First-principles data

When an O atom (bonded to 1 In and 3 Zn; 3.24 Å from the defect) at an O vacancy (charge 0; the missing O was bonded to 1 In and 3 Zn; nearest metals In at 1.9 Å, Zn at 2.0 Å, Zn at 2.3 Å, Zn at 2.4 Å and In at 2.9 Å) in amorphous In-Zn oxide (In:Zn = 1:1) is calculated with r²SCAN (remark: such values missed their lab check; a learned potential made the glass; it may ionize in a larger cell), the quadrupole coupling C_Q of ¹⁷O is 2.33 MHz and the field-gradient asymmetry η is 0.72.
We ran HSE06 on r²SCAN geometries on an O atom (bonded to 4 Zn; 3.84 Å from the defect) at an O vacancy with one H 2.4 Å away (charge -1; as H on metal; the missing O was bonded to 1 In and 3 Zn; the metals nearest to the vacant site are In at 1.7 Å, Zn at 1.8 Å, Zn at 2.0 Å, Zn at 2.3 Å and In at 3.3 Å) in amorphous In-Zn oxide (In:Zn = 1:3) (remark: such values missed their lab check; a learned potential made the glass; it may ionize in a larger cell; metals trap two of the electrons, and in HSE06 such forms are almost never as stable as charge +1) and found that its quadrupole coupling C_Q of ¹⁷O is 3.85 MHz.
When an O atom (bonded to 2 Ga and 2 Zn; 3.01 Å from the defect) at an O vacancy holding one H (charge -1; as H on metal; the missing O was bonded to 2 Ga and 1 Zn; nearest metals Ga at 1.5 Å, Ga at 1.6 Å, Zn at 2.0 Å, Ga at 3.5 Å and Zn at 3.5 Å) in amorphous phase of In-Ga-Zn-O with 1:3:2 cation stoichiometry is calculated with r²SCAN (remark: such values missed their lab check; a learned potential made the glass; metals trap two of the electrons, and in HSE06 such forms are almost never as stable as charge +1), the quadrupole coupling C_Q of ¹⁷O is -2.27 MHz and the field-gradient asymmetry η is 0.66.
When an O atom (bonded to 3 In and 1 Zn; to 2 In and 1 Zn without the defect; 2.62 Å from the defect) at an O vacancy with one H 2.9 Å away (charge -1; as H on metal; the missing O was bonded to 1 In, 1 Ga and 2 Zn; the metals nearest to the vacant site are Ga at 1.7 Å, In at 1.9 Å, Zn at 2.2 Å, Zn at 2.3 Å and In at 3.6 Å) in amorphous In-Ga-Zn oxide (In:Ga:Zn = 3:2:1) is calculated with HSE06 on r²SCAN geometries (remark: such values missed their lab check; a learned potential made the glass; it may ionize in a larger cell; metals trap two of the electrons, and in HSE06 such forms are almost never as stable as charge +1; the sign means little, as η is near 1), the quadrupole coupling C_Q of ¹⁷O is -1.89 MHz.
We ran r²SCAN on an O atom (bonded to 2 In and 2 Zn; to 2 In and 1 Zn without the defect; 3.86 Å from the defect) at interstitial H (charge +1; as a hydroxyl; nearest metals In at 2.6 Å, In at 2.7 Å, Ga at 2.7 Å, In at 2.8 Å and In at 3.0 Å) in amorphous In-Ga-Zn oxide (In:Ga:Zn = 2:1:2) (remark: such values missed their lab check; a learned potential made the glass) and found that its quadrupole coupling C_Q of ¹⁷O is 3.70 MHz and its field-gradient asymmetry η is 0.41.
We ran r²SCAN on an O atom (bonded to 2 In, 1 Ga and 1 Zn; to 1 In, 1 Ga and 1 Zn without the defect; 3.48 Å from the defect) at interstitial H (charge +1; as a hydroxyl; nearest metals Ga at 2.2 Å, Zn at 2.4 Å, Zn at 2.6 Å, Ga at 2.9 Å and In at 2.9 Å) in amorphous In-Ga-Zn oxide (In:Ga:Zn = 2:1:3) (remark: such values missed their lab check; a learned potential made the glass) and found that its quadrupole coupling C_Q of ¹⁷O is -3.95 MHz and its field-gradient asymmetry η is 0.48.
We ran LAK on r²SCAN geometries on an O atom (bonded to 1 In and 2 Ga; to 2 In and 1 Ga without the defect; 1.58 Å from the defect) at an O vacancy (charge +2; the missing O was bonded to 1 In and 3 Ga; nearest metals Ga at 1.8 Å, Ga at 2.3 Å, In at 2.8 Å, Ga at 3.2 Å and Ga at 3.5 Å) in amorphous In-Ga mixed oxide with a molar In-to-Ga ratio of 1:2 (remark: such values missed their lab check; a learned potential made the glass) and found that its quadrupole coupling C_Q of ¹⁷O is 6.08 MHz.
We ran LAK on r²SCAN geometries on an O atom (bonded to 2 In and 1 Ga; 2.87 Å from the defect) at an O vacancy holding two H (charge 0; as two H on metals; the missing O was bonded to 4 In; nearest metals In at 2.1 Å, In at 2.2 Å, In at 2.3 Å, In at 2.4 Å and Ga at 3.2 Å) in amorphous phase of In-Ga-Zn-O with 4:1:1 cation stoichiometry (remark: such values missed their lab check; a learned potential made the glass) and found that its quadrupole coupling C_Q of ¹⁷O is 5.36 MHz.
We ran LAK on r²SCAN geometries on an O atom (bonded to 1 In and 2 Ga; to 2 In and 2 Ga without the defect; 2.75 Å from the defect) at interstitial H (charge +1; as a hydroxyl; nearest metals In at 2.4 Å, In at 2.4 Å, In at 3.0 Å, Ga at 3.1 Å and Ga at 3.1 Å) in amorphous In-Ga mixed oxide with a molar In-to-Ga ratio of 2:1 (remark: such values missed their lab check; a learned potential made the glass) and found that its quadrupole coupling C_Q of ¹⁷O is 4.41 MHz.
We ran r²SCAN on an O atom (bonded to 3 Ga; 3.08 Å from the defect) at an O vacancy with two H 4.2 and 7.2 Å away (charge +2; as one H on metal and a hydroxyl; the missing O was bonded to 3 Ga; the metals nearest to the vacant site are Ga at 1.9 Å, Ga at 2.2 Å, Ga at 2.3 Å, Ga at 3.0 Å and Ga at 3.0 Å) in amorphous In-Ga mixed oxide with a molar In-to-Ga ratio of 1:5 (remark: such values missed their lab check; a learned potential made the glass) and found that its quadrupole coupling C_Q of ¹⁷O is 6.35 MHz and its field-gradient asymmetry η is 0.06.
We ran LAK on r²SCAN geometries on an O atom (bonded to 2 In and 1 Zn; 3.78 Å from the defect) at interstitial H (charge -1; as H on metal; nearest metals Zn at 1.7 Å, In at 1.8 Å, Zn at 2.8 Å, Ga at 3.1 Å and In at 3.2 Å) in amorphous phase of In-Ga-Zn-O with 3:1:1 cation stoichiometry (remark: such values missed their lab check; a learned potential made the glass; usually not the lowest form at this charge) and found that its quadrupole coupling C_Q of ¹⁷O is 4.71 MHz.
When an O atom (bonded to 1 Ga and 2 Zn at 1.89 to 1.95 Å) in amorphous In-Ga-Zn oxide (In:Ga:Zn = 5:1:3) (defect-free, quenched sample 6) is calculated with LAK on r²SCAN geometries (remark: such values missed their lab check; a learned potential made the glass), the quadrupole coupling C_Q of ¹⁷O is 3.87 MHz.
We ran LAK on r²SCAN geometries on an O atom (bonded to 3 In and 1 Zn at 2.07 to 2.33 Å) in amorphous In-Zn oxide (In:Zn = 1:2) (defect-free, quenched sample 7) (remark: such values missed their lab check; a learned potential made the glass) and found that its quadrupole coupling C_Q of ¹⁷O is -1.32 MHz.
We ran HSE06 on r²SCAN geometries on an O atom (bonded to 2 Ga and 1 Zn; 2.66 Å from the defect) at interstitial H (charge -1; as H on metal; nearest metals Zn at 1.6 Å, Ga at 1.8 Å, Ga at 2.9 Å, Zn at 3.1 Å and Zn at 3.2 Å) in amorphous Ga-Zn mixed oxide with a molar Ga-to-Zn ratio of 2:1 (remark: such values missed their lab check; a learned potential made the glass; usually not the lowest form at this charge) and found that its quadrupole coupling C_Q of ¹⁷O is 5.32 MHz.
When an O atom (bonded to 2 In and 2 Ga; to 2 In and 1 Ga without the defect; 3.30 Å from the defect) at an O vacancy (charge 0; the missing O was bonded to 1 In and 2 Ga; nearest metals Ga at 1.4 Å, In at 1.9 Å, Ga at 2.2 Å, In at 3.6 Å and Ga at 3.7 Å) in amorphous In-Ga oxide (In:Ga = 1:1) is calculated with LAK on r²SCAN geometries (remark: such values missed their lab check; a learned potential made the glass), the quadrupole coupling C_Q of ¹⁷O is 4.40 MHz.
When an O atom (bonded to 3 In and 1 Zn; 3.00 Å from the defect) at interstitial H (charge -1; as H on metal; nearest metals In at 1.8 Å, In at 1.8 Å, In at 3.2 Å, In at 3.5 Å and In at 3.6 Å) in amorphous In-Zn oxide (In:Zn = 2:1) is calculated with LAK on r²SCAN geometries (remark: such values missed their lab check; a learned potential made the glass; usually not the lowest form at this charge; includes a lasting rearrangement of the glass), the quadrupole coupling C_Q of ¹⁷O is 3.31 MHz.